An added As atom (bonded to 1 O at 1.80 Å and 2 N at 1.81 to 2.04 Å; 0.4 Å into the amorphous Si3N4 from the interface) at a Si dangling bond (backed by two N and one O) with As in place of the Si (charge 0; 0.4 Å into the amorphous Si3N4 from the interface) in a stack of SiO2 on Si3N4 was studied in PBEsol ΔSCF on HSE06 geometries (remark: atoms' shifts narrowly missed their lab check; one small model of the interface), where its As 3d binding energy relative to gas-phase AsH3 (solid referenced to the valence band maximum of amorphous Si3N4, gas to the vacuum level) equals -5.93 eV.